Simulation summary

When TaCoIrZn in F4̄3m, no. 216 is calculated with r²SCAN, the bulk modulus K is 231 GPa.

When SrCa₂VF₈ in P2/m, no. 10 is calculated with r2SCAN+U, the bulk modulus K is 83 GPa.